LiFeCl6 (P-1, #2) / PBEsol+DMFT / largest long-lived d-shell local moment in the paramagnetic state 3.170 μB / highest instantaneous on-site magnetic moment of the d electrons 3.407 μB
SrNi2As2 (I4/mmm, #139), +3% biaxial strain in the (100) plane, other dimensions held / PBEsol+DMFT / largest long-lived d-shell local moment in the paramagnetic state 0.067 μB / highest instantaneous on-site magnetic moment of the d electrons 0.979 μB / quasiparticle mass renormalisation 1.273
FeTe (P63/mmc, #194) / PBEsol+DMFT / largest long-lived d-shell local moment in the paramagnetic state 2.113 μB / highest instantaneous on-site magnetic moment of the d electrons 2.499 μB
A15 Mo3Sn (Pm-3n), -1.6% biaxial strain in the (110) plane / PBEsol+DMFT / largest long-lived d-shell local moment in the paramagnetic state 0.038 μB / highest instantaneous on-site magnetic moment of the d electrons 1.762 μB / quasiparticle mass renormalisation 1.115
MnO2 (Pnnm, #58), at 4.5 GPa / PBEsol+DMFT / largest long-lived d-shell local moment in the paramagnetic state 2.894 μB / highest instantaneous on-site magnetic moment of the d electrons 3.101 μB
ZrMoZn4 (F-43m, #216), -0.5% biaxial strain in the (111) plane / PBEsol+DMFT / largest long-lived d-shell local moment in the paramagnetic state 0.220 μB / highest instantaneous on-site magnetic moment of the d electrons 1.792 μB / quasiparticle mass renormalisation 1.125
Ni3SeO5 (R3, #146) / PBEsol+DMFT / largest long-lived d-shell local moment in the paramagnetic state 1.846 μB / highest instantaneous on-site magnetic moment of the d electrons 1.896 μB
HfPtNiZn (F-43m, #216) / PBEsol+DMFT / largest long-lived d-shell local moment in the paramagnetic state 0.102 μB / highest instantaneous on-site magnetic moment of the d electrons 0.998 μB / quasiparticle mass renormalisation 1.187
RuSn2 (I4/mcm), -1.6% biaxial strain in the (100) plane / PBEsol+DMFT / largest long-lived d-shell local moment in the paramagnetic state 0.140 μB / highest instantaneous on-site magnetic moment of the d electrons 1.452 μB / quasiparticle mass renormalisation 1.146
CV2 (P-3m1, #164), +1% uniaxial strain along [0001] / PBEsol+DMFT / largest long-lived d-shell local moment in the paramagnetic state 0.058 μB / highest instantaneous on-site magnetic moment of the d electrons 1.774 μB / quasiparticle mass renormalisation 1.214
TiSi2C3 (P63mc, #186), +3% uniaxial strain along [0001] / PBEsol+DMFT / largest long-lived d-shell local moment in the paramagnetic state 0.000 μB / highest instantaneous on-site magnetic moment of the d electrons 1.462 μB
Ni3Sb (Pm-3m, #221) / PBEsol+DMFT / largest long-lived d-shell local moment in the paramagnetic state 0.089 μB / highest instantaneous on-site magnetic moment of the d electrons 0.982 μB / quasiparticle mass renormalisation 1.488
HfZrMoAu (F-43m, #216) / PBEsol+DMFT / largest long-lived d-shell local moment in the paramagnetic state 0.000 μB / highest instantaneous on-site magnetic moment of the d electrons 1.672 μB / quasiparticle mass renormalisation 1.028
MgMoPt6 (P4/mmm) / PBEsol+DMFT / largest long-lived d-shell local moment in the paramagnetic state 0.293 μB / highest instantaneous on-site magnetic moment of the d electrons 1.817 μB / quasiparticle mass renormalisation 1.088
VWP2 (P-3m1, #164) / PBEsol+DMFT / largest long-lived d-shell local moment in the paramagnetic state 0.157 μB / highest instantaneous on-site magnetic moment of the d electrons 1.845 μB / quasiparticle mass renormalisation 1.164
B20 MnSi, +1.5% biaxial strain in the (001) plane / PBEsol+DMFT / largest long-lived d-shell local moment in the paramagnetic state 0.865 μB / highest instantaneous on-site magnetic moment of the d electrons 2.071 μB / quasiparticle mass renormalisation 2.077